First-principles data

Formula, System, Method, Remark, Result
"hydroxylated α-cristobalite SiO2(101) (single silanols, 4.9 OH/nm²)", "reaction Ta-O-H* + SiCl4 → Ta-O-SiCl3* + HCl (next cycle's ligand exchange; following O-H* + TaCl5 → O-TaCl4* + HCl and then O-TaCl4* + H2O → O-TaCl3(OH)* + HCl and then O-TaCl3(OH)* + H2O → O-TaCl2(OH)2* + HCl and then O-TaCl2(OH)2* + H2O → O-TaCl(OH)3* + HCl and then O-TaCl(OH)3* + H2O → O-Ta(OH)4* + HCl; the grafted Ta is bonded to one O and one OH of the surface), slab area 1.63 nm² per cell", r2SCAN+rVV10, this method missed its lab check on barriers, E(TS) − E(adsorbed reactants) 0.58 eV; ΔE_TS (vs. separated reactants) -0.03 eV; reverse barrier from an intermediate 1.31 eV; maximum rise in energy from any state to a later one on the full reaction and desorption profile 0.89 eV
"H-covered Si(110) surface, apart from the reacting sites", "reaction CH3* + H* → CH4(g) (recombinative desorption) at two top atoms that face each other across a trough (Si-CH3 and Si-H), periodic surface cell, 1.25 nm²", HSE06-D3(BJ)//r2SCAN+rVV10 with a ωB97M-V cluster correction, r2SCAN+rVV10 missed its lab check on barriers, barrier height with respect to the start of the path 3.26 eV
clean Si(001)-2×1, "reaction SnH4(g) → SnH3* + H* (dissociative adsorption) at neighbouring atoms of two dimers in one row (bare Ge and bare Ge), 2.36 nm² cell", r2SCAN+rVV10, "this method missed its lab check on barriers; a barrierless path may exist; a state with two lone dangling bonds may have a lower, spin-polarized form", "surface reaction barrier from the adsorbed reactant, E_act 0.33 eV"
Ge(100)-(2×1):H with one H on each dimer atom, "etch step (*Ge)2(*GeH)GeF + F(g) → (*Ge)2GeF2 + *GeH• (F• breaking the Ge-Ge dimer bond), 1.28 nm^2 surface supercell", RPBE//r2SCAN+rVV10, r2SCAN+rVV10 missed its lab check on barriers; a barrierless path may exist; its electronic state is in doubt; semilocal DFT tends to lower or remove radicals' barriers, "reaction barrier with respect to the path's starting point 0.20 eV; ΔE_TS (relative to the separated reactants) -2.91 eV; reverse activation barrier, E_a,rev 0.17 eV"
β-Si3N4(0001) with NH2 at 6.0 × 10¹⁴ cm⁻² and NH at 6.0 × 10¹⁴ cm⁻², "reaction Al-N-H* + TiCl4 → Al-N-TiCl3* + HCl (next cycle's ligand exchange; following N-H* + AlMe3 → N-AlMe2* + CH4 and then N-AlMe2* + NH3 → N-AlMe(NH2)* + CH4 and then N-AlMe(NH2)* + NH3 → N-Al(NH2)2* + CH4; the grafted Al is bonded to one N and two NH2 of the surface), slab area 1.50 nm² per cell", rev-vdW-DF2//r2SCAN+rVV10, r2SCAN+rVV10 missed its lab check on barriers, E(TS) − E(adsorbed reactants) 1.13 eV; ΔE_TS (vs. separated reactants) -0.78 eV; ΔE‡_rev (adsorbed products → TS) 0.31 eV; maximum rise in energy from any state to a later one on the full reaction and desorption profile 1.17 eV